Calculated properties

| crystal | symmetry | system | theory | remark | result |
|---|---|---|---|---|---|
| a-In–Ga–Zn–O with cation ratio In:Ga:Zn = 3:1:1 | - | Ga atom (bonded to 4 O; 3.69 Å from the defect) at an O vacancy holding two H (charge +2; as one H on metal and a hydroxyl; the missing O was bonded to 4 In; nearest metals In at 2.1 Å, In at 2.5 Å, In at 2.6 Å, In at 3.1 Å and In at 3.7 Å) | LAK on r2SCAN geometries | such values missed their lab check; a learned potential made the glass; the sign means little, as η is near 1 | quadrupole coupling C_Q of ⁷¹Ga -22.5 MHz |
| RhSi | #62 | Ni$_{\mathrm{i}}$ diffusion, lattice constants ordered as b < a < c | DFT (r2SCAN) | - | Bader charge of Ni (in the lowest state) -0.96 e; magnetic moment of Ni (in the lowest state) 0 μB; relaxation volume (in the lowest state) 11.9 Å³; shortest Ni-Si distance (in the lowest state) 2.10 Å; shortest Ni-Rh distance (in the lowest state) 2.49 Å |
| pre-reactive complex of the abstraction InF$_{3}$ + GeH$_{3}$ → InF$_{2}$ + GeH$_{3}$F in the gas phase | - | spin multiplicity 2 | PBE0-D3(BJ)//ωB97X-D3(BJ) | not checked against measurements | enthalpy at 298 K relative to the separated reactants -53.5 kJ/mol |
| the aqueous cleavage of the Si-Ge bond of SiH3-GeH3 (a cluster model of SiGe) by OH⁻ with N(CH3)4⁺ | - | 3 further explicit waters, etchant at 1 mol/L, its parts already together, associative path | ωB97M-V/SMD//B3LYP-D4 | this method missed its lab check | electronic energy of the reactant complex relative to the separated reactants -23.1 kJ/mol; electronic energy of the first transition state relative to the separated reactants (Si-O forms) -15.9 kJ/mol; electronic energy of the first intermediate relative to the separated reactants (adduct) -41.7 kJ/mol; electronic energy of the second intermediate relative to the separated reactants (with the bond broken and a new group on the center) -56.6 kJ/mol; electronic energy of the third transition state relative to the separated reactants (H transfer) -32.2 kJ/mol; electronic energy of the product complex relative to the separated reactants -115.6 kJ/mol |
| 4H-SiC | - | gold in an interstitial position, 4H polytype, charge +2, spin 1/2, about Cs symmetry, nucleus: Si with 4 C at 1.84 to 1.90 Å, 1 Au at 2.31 Å and 5 Si at 2.40 to 2.49 Å, part of the defect, 3.72 Å from the atom with the most spin | DD-PBE0 on HSE06 geometries | - | net spin on the atom (in its Voronoi cell) 0.021 electrons |
| 5-coordinated surface site of GaF$_{3}$ (01$\bar{1}$2) | - | reaction Ga* + 3 F* + HBr(g) → Ga vacancy + GaF2Br(g) + HF(g) at a top Ga atom (originally bonded to 5 F), 2.01 nm² supercell | HSE06-D3(BJ)//r2SCAN+rVV10 | r2SCAN+rVV10 missed its lab check on which materials etch | overall reaction energy per atom removed 3.60 eV |
| wurtzite ZnO, clean (10$\bar{1}$0) surface | - | ordered monolayer of the alcohol C8H18O (R-OH → RO* + H*, R = octyl, H* on a surface anion), 3.98 × 10¹⁴ molecules/cm², 2 per cell | rev-vdW-DF2 | not checked against measurements; protons moved, so the layer isn't quite the equation's product | reaction energy per molecule (from the uncoated surface and the gas, negative if favourable) -1.96 eV; reaction energy per area (from the uncoated surface and the gas, negative if favourable) -7.8 eV/nm² |
| polar orthorhombic (Pca21) Hf0.5Zr0.5O2 with Ba on 6.25% of the cation sites and compensating vacancies on 3.12% of the O sites | - | (001) film at +2% biaxial strain, one quasi-random Hf15Zr15Ba2O62 cell, uniform polarization reversal with oxygen crossing the cation planes, through Pbcm | r2SCAN+rVV10 | this method missed its lab check; real films switch at far lower fields | intrinsic coercive field from the path's steepest slope (forward) 16.1 MV/cm; intrinsic coercive field from the path's steepest slope (backward) 16.2 MV/cm |